Computed values

Compound; Space group; Case; Theory; Remark; Result
LiSrCuCl6; P312; -; r²SCAN+D4; -; formation enthalpy -1.63 eV/atom
Ba2CuAgC; P4/mmm; -; SOGGA; -; volume 24.5 Å³/atom
Mn5Ge; P-3m1; -; r²SCAN+SOC; -; "N(E) within ~0.2 eV of E_F 0.659 states/eV per atom; largest atomic spin magnetic moment 3.712 μB; magnitude of the largest atomic orbital magnetic moment 0.004 μB"
TiSiC2; R3m; +1% uniaxial strain along [0001], other dimensions held; WC; -; computed E_gap 1.20 eV
PtCoGeSi; Pmn2_1; -; r²SCAN; -; formation enthalpy -0.42 eV/atom
Ag3TaSSe3; R3m; -; rev-vdW-DF2; without LO-TO splitting; maximum zone-center phonon frequency (no LO-TO splitting) 368 cm^-1
CsHBrI; Pm; -; PBEsol; -; computed E_gap 3.94 eV
Ca2HfNbN4; P2/m; -; HSE06; -; computed E_gap 0.00 eV
CoNi2MgC; P4/mmm; -; r²SCAN; doubtful: a missing or small moment may come from starting with too little spin, or none; highest zone-center phonon frequency of the computed cell 809.8 cm^-1
CaZnGe; P6_3/mmc; on the lattice of CaZnSi; LDA; -; N(E) within ~0.2 eV of E_F 0.194 states/eV per atom
ordered Hf0.25Zr0.5Ti0.25O2; P-42m; -1% biaxial strain in the (100) plane; PET-OMat-S (machine-learned potential); -; volume 10.9 Å³/atom
P2O2Te; I4/mmm; -; HSE06; -; lowest Γ-point phonon frequency excluding acoustic modes (imaginary reported as negative) -462.8 cm^-1